Simulation summary

According to PET-OMAD-S (machine-learned potential), Al2As2GaP in P3m1 has a mean lattice thermal conductivity at 300 K of 28.42 W/(m K), a lattice thermal conductivity across the c axis at 300 K of 32.11 W/(m K), a lattice thermal conductivity along the c axis at 300 K of 21.05 W/(m K) and a mean lattice thermal conductivity at 300 K with a single isotope of each element of 28.69 W/(m K).